crystal  space group  functional  formation energy per atom [eV/atom]
WIrGa intermetallic  F-43m, no. 216  DFT-PBE  -0.18
manganese nickel aluminum hydride MnNi$_{6}$AlH  F-43m, no. 216  DFT-r2SCAN  -0.28
La$_{2}$Lu$_{2}$IrAu$_{3}$ intermetallic  Pm, no. 6  DFT-r2SCAN  -0.90
CrRh$_{3}$ intermetallic  P6$_{3}$/mmc, no. 194  DFT-r2SCAN  -0.13